Simulation summary

[DFT (PBE)] KNaMo₂O₆ [Fm3̄m, no. 225]: ΔH_f = -2.0 eV per atom
[PBE0] needle-like SrHfSe₃ [Pnma, no. 62]: PBE0 band gap = 1.54 eV
[DFT (r2SCAN)] CaNpF₆ [P2₁/m, no. 11]: ΔH_f = -4.1 eV per atom
[r2SCAN fit to orders, mean field] CrTiF₅ [C2/c, no. 15], transition: Curie: mean-field Curie temperature from energy mapping = 67 K